Computed values

Task: estimate the r2SCAN with the gap of HSE06, with independent particles result for monoclinic C2 Fe1 N2 S2 (space group C2/m).
Answer: film's extinction coefficient k at 248 nm 0.36 and film's refractive index n at 248 nm 2.25

Q: What does r2SCAN with the gap of HSE06, with independent particles give for rhombohedral I12 Ni1 Tb7 (space group R-3)?
A: The film's extinction coefficient k at 248 nm is 1.03 and the film's refractive index n at 248 nm is 2.36.

Q: What does r2SCAN+rVV10 with the gap of HSE06, with independent particles give for tetragonal Ag1 Bi1 Te2 (space group I-42d)?
A: The film's extinction coefficient k at 248 nm is 1.70 and the film's refractive index n at 248 nm is 2.09.

Q: What does r2SCAN+rVV10, with independent particles give for La3Sb2Te (space group Immm)?
A: The film's extinction coefficient k at 248 nm is 1.89 and the film's refractive index n at 248 nm is 2.35.